DFT results

SeZr3 in Cmcm, orthorhombic (+4.5% [010] uniaxial strain) was studied in WC, where its mean density of states in a window of roughly ±0.2 eV centred on EF equals 0.786 states/eV per atom.